Simulation summary

Zr4RhCu3 (R-3m, no. 166), Pt dopant on a Rh site (Pt(Rh)), 1 in every 4 substituted
functional: r2SCAN meta-GGA
density of states within about 0.4 eV of the Fermi energy: 0.839 states/eV per atom

Rh3Al (I4/mmm), (100) surface, 7.6 Å film
functional: DFT (PBEsol)
surface energy per unit area: 2.6 J/m²

HgZn2S3 (P21), (110) surface, 11.4 Å film
functional: HISS
calculated band-gap energy: 3.0 eV

B3AlNAsP2 (Pm, no. 6)
functional: MGGAC
CBM effective mass: 0.35 m₀

La2SnO5 (Pbam, no. 55), P dopant on an O site (P(O)) (next to 4 La), 1 in every 20 substituted
functional: r2SCAN meta-GGA
unit cell dimension a: 6.727 Å
unit-cell parameter b: 9.799 Å
c-axis length: 3.447 Å
average nearest-neighbor distance at the 4-coordinate dopant site: 2.637 Å
per-atom volume change ΔV/V0: 4.264 %

ZrTi3V8 (P3m1), Cr substituting for V (site 1 of 4), 1 in 24
functional: r²SCAN+rVV10
density of states within about 0.4 eV of the Fermi energy: 1.710 states/eV per atom

SnGeSi2O8 (P2/m, no. 10), neutral Si-site vacancy (V(Si)), 48 atoms per supercell, pure elements as reference
functional: MACE-MPA-0 (machine-learned potential)
E_form: 12.5 eV

VMo4Si3 (I4/mcm, no. 140)
functional: DFT-LDA
calculated band-gap energy: 0.0 eV